Within DFT-PBEsol, the S_As defect in Cs2GeAs2 (Ibam, no. 72) (1 of 12 replaced) is found to have a substitution energy E_sub of -0.5 eV.